Crystal, Symmetry, System, Theory, Remark, Result
elementary step CH3C(CH)CH3* + * → CH3C(C)CH3* + H* on Ru(10-11), -, -, optB88-vdW//rev-vdW-DF2, the same calculation in rev-vdW-DF2 missed its lab check, barrier height from the adsorbed reactant to the transition state 0.16 eV
baddeleyite-type HfO2, -, "pair made of N replacing O and an interstitial H atom, on the O site with 3 Hf neighbours at a mean 2.08 Å, net spin 1 μB at charge +3 and 0 μB at charge +2, in a metastable form at charge +2", HSE06, "one charge is never the lowest (negative U); it has rearranged away from the named sites; the pair isn't bound at some charges; such barriers missed their lab check, and real ones can be far lower", Marcus barrier for conduction-band electron capture by the +3 charge state 0.84 eV
clean TaC(100) surface, -, surface Ta atom (bonded to 6 C; 2.3 Å below the surface's top heavy atom; one of 13 alike), r2SCAN on r2SCAN+rVV10 geometries, -, "ground-state QTAIM charge of Ta 1.84 e; Bader charge on Ta in the core-hole state, including the charge of the hole 1.29 e"
a-Al2O3 slab with 7.2 surface OH per nm², -, "reaction O-[C4H12NSi]* + MoOCl4 → O-MoCl4(O[C4H12NSi])* at a full inhibitor layer of bis(dimethylamino)dimethylsilane (bound by SiMe2(NMe2)2 + H* → SiC4H12N* + C2H7N; 1.8 per nm²), 1.11 nm² cell", optB88-vdW//r2SCAN+rVV10, not checked against measurements; one patch of a glass that a learned potential made; the slab has a lower form, "reaction energy to the adsorbed products, relative to the separated reactants -0.96 eV"
metal-insulator-metal structure with Mo(110) electrodes and an amorphous Al2O3 dielectric, -, O atom (bonded to 2 Al at 1.75 to 1.81 Å and 2 Mo at 2.26 to 2.46 Å; 1.9 Å into the amorphous Al2O3 from the electrode's outer plane) in a stack, r2SCAN ΔSCF, "atoms' shifts narrowly missed their lab check; one small model of the interface; the stack has a lower, rebuilt form; the shift's zero is unsure by a few tenths of an eV", O 1s binding energy shift relative to the average in amorphous Al2O3 at 3 to 5.5 Å from the metal -0.20 eV
reaction Co(CH2CHCH2)* + O* → Co(CH2CHCH)* + OH* on the Co(0001) surface, -, -, RPBE//rev-vdW-DF2, this method puts whole depositions too far uphill, reaction energy for separately adsorbed reactants and products 0.38 eV
elementary step HCO* + * → CO* + H* on Ir(111), -, -, r2SCAN+rVV10//rev-vdW-DF2, the same calculation in rev-vdW-DF2 missed its lab check, barrier height from the adsorbed reactant to the transition state 0.61 eV
Si, Fd-3m, "Si PKA, bonded to 4 Si, 144-atom cell at 0 K, kicked about 3° off [221], 19° from pointing at a bonded neighbour, on a line that passes 0.8 Å from the Si atom 2.2 Å ahead, one trajectory after a recoil of 15.7 eV", r2SCAN molecular dynamics, -, recoil atom displacement after 37.65 fs 1.67 Å; recoil atom displacement after 55.36 fs 2.06 Å; recoil atom displacement after 86.27 fs 2.35 Å
β-Si3N4(0001) surface with 6.0 NH2 and 6.0 NH groups per nm², -, "Cl atom (in Cl4Si2; bonded to Si; Cl-Si 2.17 Å) of the adsorbed product of the step N-H* + N-Si(SiCl3)Cl2* → (N)2Si(SiCl3)Cl* + HCl (earlier: Si2Cl6 binds at N-H and loses Cl as HCl; SiCl3 = trichlorosilyl), coverage 0.67 per nm²", PBEsol ΔSCF on r2SCAN+rVV10 geometries, not checked against measurements; the product may have lower forms, Cl 2p3/2 BE shift (reference: Cl attached to Si in Si2Cl6 vapor) -4.21 eV
pristine Al(111), -, "Cl atom (bonded to Si, and to Al of the surface; one of 2 alike) of intact adsorbed SiH2Cl2, coverage 0.91 per nm²", RPBE ΔSCF on r2SCAN+rVV10 geometries, "its lab check passed, but had no case like this; partly dissociated, with a bond stretched by over 18%; at best metastable, as a reacted form is lower", "Cl 2p3/2 core-level binding energy (CLBE, Fermi-level reference, aligned to one measured peak) 198.85 eV"
"clean Ge(001)-2×1, strained by −3.0% in its plane", -, "reaction BH3(g) → BH2* + H* (dissociative adsorption) at the two atoms of one dimer (bare Ge and bare Ge), 2.41 nm² cell", r2SCAN+rVV10, -, d(B–Ge) at the TS (bond formed) 2.02 Å; d(H–Ge) at the TS (bond formed) 1.58 Å; d(B–H) at the TS (bond cleaved) 1.90 Å; lower-bound estimate of the transition structure's imaginary frequency 390 1/cm
amorphous In-Ga-Zn oxide (In:Ga:Zn = 2:3:1), -, metal with the most spin at an O vacancy (charge +1), LAK on r2SCAN geometries, not checked against measurements; a learned potential made the glass; the isotropic part lacks core polarization; such forms are almost never the stable ones; some sites may ionize in a larger cell, isotropic ⁶⁹Ga hyperfine coupling (highest of 16 sites where that is Ga) 2835 MHz; scatter (1σ) of the isotropic ⁶⁹Ga hyperfine coupling (over 16 sites where that is Ga) 672 MHz
low-density a-InGaZnO4 model with ρ = 5.24 g·cm⁻³, -, "Ga atom (neighbours O at 1.84, 1.84 and 1.84 Å; H at 1.65 Å; nearest metal Zn at 2.87 Å; 1.65 Å from the defect) at an O vacancy holding one H (charge -1; as H on metal; the missing O was bonded to 1 In, 1 Ga and 1 Zn; nearest metals Ga at 1.8 Å, Zn at 2.1 Å, In at 2.3 Å, Zn at 2.9 Å and Zn at 3.2 Å)", r2SCAN ΔSCF, "not checked against measurements; a learned potential made the glass; it may ionize in a larger cell; metals trap two of the electrons, and in HSE06 such forms are almost never as stable as charge +1; without the cell's charged background, about 0.2 eV higher per unit of positive charge", ΔE_B(Ga 2p) with respect to the pristine-film Ga average 0.14 eV
4H polytype of SiC (P6₃mc) with antimony substituted for 6.25% of its silicon atoms (3.0×10²¹ dopants per cm³), -, "periodic array of neutral dopants, site beside 4 C (quasi-cubic), at the undoped r2SCAN lattice, site symmetry 3m, no spin-orbit coupling", LAK on r2SCAN geometries, "not checked against measurements; another form is close in energy, and other methods may prefer it", number of free electrons per dopant atom 1
substitutional lithium on an tungsten site in a-W2N, -, mean over sites, r2SCAN, a learned potential made the glass, Q_B(Li) 0.83 e; V_Bader(Li) 2.9 Å3; magnetic moment of Li 0.0 Bohr magnetons; NN distance around Li 2.31 Å
"Si3Ge:Sb (P-4m2, [Sb] = 3.8×10²⁰ cm⁻³, 3.12% of Ge sites)", -, "ordered alloy, periodic array of neutral dopants, at the undoped r2SCAN lattice", r2SCAN, "not checked against measurements; rough, as the carriers share unlike valleys", average linear lattice expansion if the cell were free to relax 0.095 %; eigenstrain along the c axis 0.186 %; in-plane lattice strain (⊥ c) on relaxing the cell 0.049 %; solute lattice expansion coefficient (linear strain per solute number density) 2.52 Å3; calculated strain-induced band-gap shift (dopant lattice strain only) -0.001 eV